First-principles data

WMoN2 in Imm2, (100) surface, thickness t = 5.7 Å by DFT (LDA) (remark: doubtful) → electronic density of states near the Fermi level (within about 0.2 eV) 0.376 states/eV per atom
Fe3Co2 in Fmmm by DFT-PBEsol (remark: doubtful) → electronic density of states near the Fermi level (within about 0.2 eV) 1.560 states/eV per atom, spin polarization near the Fermi level -15.77 %
FeB-type TiSi by DFT (r2SCAN) → electronic density of states near the Fermi level (within about 0.2 eV) 0.276 states/eV per atom
RhPt in P4/mmm, (101) surface, thickness t = 20.3 Å by r²SCAN+SOC → electronic density of states near the Fermi level (within about 0.2 eV) 1.669 states/eV per atom
LaTiSi2 in Pmn21, (110) surface, thickness t = 10.1 Å by DFT (LDA) → electronic density of states near the Fermi level (within about 0.2 eV) 0.783 states/eV per atom
CrB-type NbB in Cmcm, (001) surface, thickness t = 4.8 Å by DFT-PBEsol → electronic density of states near the Fermi level (within about 0.2 eV) 0.398 states/eV per atom
CaFe2PAs in I4mm by DFT (LDA) → electronic density of states near the Fermi level (within about 0.2 eV) 0.468 states/eV per atom
EuGe2-type CaSi2, (11-20) surface, thickness t = 11.6 Å by DFT-PBEsol → electronic density of states near the Fermi level (within about 0.2 eV) 0.257 states/eV per atom